Computed values

LAK on r2SCAN geometries gives an O atom (bonded to 2 Ga and 1 Zn; 3.73 Å from the defect) at interstitial H (charge -1; as H on metal; nearest metals Ga at 1.8 Å, Zn at 1.8 Å, Zn at 2.0 Å, Ga at 2.7 Å and In at 3.5 Å) in non-crystalline InGaZnO<sub>4</sub> formed by cooling at 270 kelvin per picosecond (remark: such values missed their lab check; a learned potential made the glass; usually not the lowest form at this charge) a nuclear quadrupole coupling constant C_Q of ¹⁷O of 4.89 MHz.

RPBE on rescaled PBEsol geometries gives the densely packed step exposing a triangular microfacet (step B) on the (111) facet of NiSi<sub>2</sub> (fluorite structure, unreconstructed, terrace ending in a whole Si-Ni-Si layer, one layer high, from the vicinal (221) surface with terraces 11.0 Å wide, third lowest-energy edge termination in PBEsol at midway chemical potentials, whose least coordinated atom is Si with 4 neighbours, with 1 more Si atom per period than the crystal and its terraces would have) (remark: the same calculation in r2SCAN+rVV10 missed its lab check) a step formation energy per period at chemical potentials midway between the elemental limits of 877 meV, a step line energy at the midpoint of the chemical potential range bounded by the pure elements of 226.5 meV/Å, a step formation energy per period in the Ni-rich limit (μ_Ni of pure Ni) of 1111 meV and a step formation energy per period in the Si-rich limit (μ_Si of pure Si) of 643 meV.

RPBE on rescaled r2SCAN geometries gives an unsupported (110) film with a thickness of 0.67 nm, made of W (Im-3m) (slab of 3 atomic layers, ordered F adlayer (7 atoms/nm²) on the top surface) (remark: not checked against measurements) a surface binding energy per adsorbed F atom with respect to ½ F<sub>2</sub> (negative if favourable, not ZPE-corrected) of -3.61 eV.

PBEsol (partly with r2SCAN force constants) + T-matrix and Boltzmann transport gives indium on the boron site (In<sub>B</sub>) in cubic BP (zero net charge) (remark: the same calculation in r2SCAN missed its lab check; rough, as it's largely extrapolated to long waves; from a small supercell, whose images affect the defect strongly) a lattice thermal conductivity at 300 K for a defect concentration of 1 × 10²¹ cm⁻³ of 38.6 W/(m·K).

rev-vdW-DF2 predicts that the TiSi<sub>2</sub> (131) surface (Fddd) (outer planes as cut: TiSi2/TiSi2/TiSi2/TiSi2 at depths of 0.0/0.6/2.3/2.9 Å, axes: 4.8 × 8.3 × 8.5 Å) (remark: not checked against measurements) has a work function φ of 4.37 eV. In the lab, TiSi2 (Fddd) shows a work function of 3.95 eV.

r²SCAN predicts that a free-standing [10-10] NW (diameter 1.15 nm) of Ru (P6<sub>3</sub>/mmc) (periodic cell of 36 atoms, current parallel to the wire at 300 K, weighted by atomic-sphere projections) (remark: magnetic here, unlike the bulk, perhaps spuriously; functionals differ widely on its moments) has a proportion of the total ballistic conductance G<sub>bal</sub> on atoms with reduced coordination of 74.0 %.

RPBE gives pseudomorphic Cu on Re(0001) (remark: the same calculation in r2SCAN+rVV10 missed its lab check on wetting) a per-atom energy of deposited monolayer 1 relative to the unstrained bulk metal (negative if the film wets the substrate) of -0.17 eV, a per-atom energy of added monolayer 2 with the unstrained bulk metal as zero of -0.03 eV, a per-atom energy of added monolayer 3 with the unstrained bulk metal as zero of 0.07 eV, a change in surface free energy from the first ML at 0 K, with the metal chemical potential set to the bulk metal of -0.42 J m-2, a −E<sub>ads</sub> per atom for the first monolayer, relative to free atoms (positive = bound) of 3.21 eV and an energy change per atom on swapping the first monolayer with the substrate's outermost layer of 1.12 eV.

GGA-PBEsol gives randomly distributed substitutional Si on W sites in W<sub>5</sub>Si<sub>3</sub> (I4/mcm) (6.2 defects per 100 lattice sites, i.e. 10% of the W sublattice) a minimum interatomic distance r<sub>min</sub> for Si-Si pairs of 2.34 Å, a minimum interatomic distance r<sub>min</sub> for Si-W pairs of 2.35 Å and a minimum interatomic distance r<sub>min</sub> for W-W pairs of 2.43 Å.

r2SCAN+rVV10 predicts that the etch step *ZrBr + HBr(g) → *ZrBr-Br + H (on 1 O) (HBr splitting its H-Br bond; once the site has reacted with 1 HBr) on clean (-111) facet of m-ZrO<sub>2</sub> (in-plane supercell area: 1.33 nm2) (remark: not checked against measurements) has an adsorption energy before reaction (negative if bound) of -0.73 eV.

HSE06 ΔSCF on r2SCAN geometries predicts that an interstitial hydrogen atom adjacent to aluminum on the silicon site (H<sub>i</sub>–Al<sub>Si</sub>) in alpha-quartz SiO<sub>2</sub> (charge 0, atom: O with 1 H at 0.98 Å, 1 Si at 1.69 Å and 1 Al at 1.89 Å, 1.0 Å from the defect) (remark: such values missed their lab check) has a ΔBE(O 1s) vs. defect-free bulk of 2.08 eV.

RPBE//rev-vdW-DF2 predicts that the reaction CH3CH(CH3)NCHCHNC(CH3)CH3* → CH3CH(CH3)NCHCHNC(CH2)CH3* + H* on Al/Co-terminated CoAl(110) (remark: the program warned about an electronic state) has an intrinsic activation energy of the surface step, from the adsorbed reactant of 0.80 eV.

r2SCAN-D4/SMD//B3LYP-D4 with no outer waters gives the aqueous conversion of [In(C2H4N4)(H2O)5]³⁺ (octahedral, singlet, ligand bound by 1 ring N, protonated at ring N) to [In(C2H4N4)(H2O)6]³⁺ (pentagonal bipyramidal, singlet, ligand bound by 1 ring N, protonated at ring N) (balanced by liquid water; ligand, in any protonation state: 3-amino-1,2,4-triazole) (remark: not checked against measurements) a standard free energy change ΔG° at 25 °C of 16.3 kJ mol⁻¹.

r2SCAN with semicore states gives an O atom (bonded to 1 Ga and 3 Zn at 1.82 to 2.03 Å) in amorphous In-Ga-Zn-O (In:Ga:Zn = 2:2:1) (no defects, quench #4) (remark: such values missed their lab check; a learned potential made the glass) a nuclear quadrupole coupling constant C_Q of ¹⁷O of -2.99 MHz.

r²SCAN predicts that a Ga atom (bonded to 5 O at 1.83 to 2.06 Å) in amorphous In-Ga-Zn-O (In:Ga:Zn = 4:2:3) (no defects, quench #3) (remark: such values missed their lab check; a learned potential made the glass) has a ⁷¹Ga quadrupolar coupling constant C_Q of -18.4 MHz and an EFG tensor asymmetry of 0.55.

rev-vdW-DF2//r2SCAN+rVV10 predicts that the removal of one surface atom as Mo(g) on initially clean Mo(110) after adsorption of 1.2 F atoms per nm² (in-plane supercell area: 0.84 nm2) (remark: not checked against measurements; an upper bound) has a minimum removal energy over the sites sampled, any ligands coming from the surface of 7.75 eV.

GGA-PBEsol predicts that the asymmetric 33.6° grain boundary (-2 -13 5)/(-3 -3 2) (Σ33) in bcc Nb (remark: not checked against measurements) has a γ<sub>GB</sub> of 1.28 J m-2.

r2SCAN+rVV10 predicts that polar orthorhombic (Pca21) HfO<sub>2</sub> with Lu on 6.25% of the cation sites and Ta on 6.25% of the cation sites (fully relaxed, one Hf<sub>28</sub>Lu<sub>2</sub>Ta<sub>2</sub>O<sub>64</sub> SQS, uniform shift-across (SA) switching path through Pbcm, O passing through the cation planes) (remark: not checked against measurements) has a ΔE<sub>sw</sub> (switching barrier) of 162.9 meV per formula unit, a ΔE(reversed − initial), same dopant site occupancy of 0.2 meV per formula unit and a spontaneous polarisation along c, taken as half the switched charge of 68.0 μC/cm2.

LAK on r2SCAN geometries predicts that an O atom (bonded to 1 In and 2 Ga; to 1 In, 2 Ga and 1 Zn without the defect; 2.22 Å from the defect) at an O vacancy holding two H (charge 0; as two H on metals; the missing O was bonded to 1 In, 1 Ga and 1 Zn; nearest metals Zn at 1.5 Å, Ga at 2.0 Å, In at 2.2 Å, Ga at 2.8 Å and Zn at 3.7 Å) in amorphous In-Ga-Zn-O (In:Ga:Zn = 2:1:1) (remark: such values missed their lab check; a learned potential made the glass) has a nuclear quadrupole coupling constant C_Q of ¹⁷O of 4.59 MHz.

r2SCAN+rVV10 predicts that one Ne atom in Si<sub>22</sub>C<sub>22</sub>O<sub>33</sub>H<sub>66</sub> supercell representing low-k OSG (SiCOH) with one terminal methyl per Si (remark: not checked against measurements; the glass is a bond-switching model) has a median lowest-site insertion energy E<sub>ins</sub> (5 cells, free-gas reference, negative = bound) of -0.12 eV and a zero-point-corrected solution energy at the lowest-energy site (gas-phase reference, negative when bound, median over 5 cells) of -0.11 eV.

scalar-relativistic PBE0 gives an isolated neutral Sc–Ag atom pair (lowest electronic state obtained, classical binary collision, repulsive part of the potential only, energy in the centre-of-mass frame) (remark: not checked against measurements) a momentum-transfer cross section at 100 eV of 4.04 Å², a momentum-transfer cross section at 300 eV of 2.48 Å², a momentum-transfer cross section at 1000 eV of 1.37 Å² and a momentum-transfer cross section at 3000 eV of 0.696 Å².

r²SCAN predicts that an In atom (bonded to 6 O at 2.16 to 2.32 Å) in amorphous In-Ga-Zn oxide (In:Ga:Zn = 3:1:1) (defect-free, quenched sample 2) (remark: such values missed their lab check, which had only other elements; a learned potential made the glass; the sign means little, as η is near 1) has a QCC C_Q for In-115 of -149 MHz and an EFG tensor asymmetry of 0.93.

TASK predicts that oxygen vacancy near the Al<sub>2</sub>O<sub>3</sub>/GaN(0001) interface (amorphous Al<sub>2</sub>O<sub>3</sub> on GaN(0001) (Ga face), interface no. 1, 4.8 Å from the interface into the Al<sub>2</sub>O<sub>3</sub>, site with 3 Al nearest neighbours) (remark: one site in one model; a metastable level in HSE06; not converged with the cell's size; the same calculation in HSE06 missed its lab check) has a thermodynamic charge transition level ε(+1/0) referenced to the GaN valence band maximum of 1.34 eV.

PBE0-D3(BJ) on r2SCAN+rVV10 geometries gives one CO molecule in Si<sub>4</sub>O<sub>5</sub>N<sub>2</sub> with an amorphous structure (one simulation cell's bottleneck, Si7N1O6 ring, centered 2 Å from the closest atom of the pristine glass, closest contact C···N = 2.20 Å) (remark: not checked against measurements; a learned potential made the glass; for the intact gas, which may also react with the glass) a bottleneck energy of the easiest permeation path through the glass, relative to the permeant in vacuum of 2.42 eV and a bottleneck energy of the easiest diffusion path through the glass, relative to the most stable site of 2.58 eV.

ωB97M-V/SMD//B3LYP-D4 predicts that Si–N bond cleavage in Si(CH<sub>3</sub>)(NH<sub>2</sub>)<sub>2</sub>-NHSiH<sub>3</sub> (a cluster model of SiCN) by HF together with H<sub>3</sub>O⁺ in aqueous solution (associative reaction path, 1 M etchant as a preformed complex, 3 added explicit waters) (remark: this method missed its lab check) has an electronic energy change from the isolated reactants to intermediate 3 (adduct) of -167.1 kJ mol⁻¹ and a relative electronic energy of the product complex (separated reactants set to zero) of -230.3 kJ mol⁻¹.